Calculated properties

crystal; space group; method; energy of mixing from NiS6F2 and NiSe6F2 in the P-1 structure [meV/atom]
NiSeS5F2; P1; rev-vdW-DF2; 2.036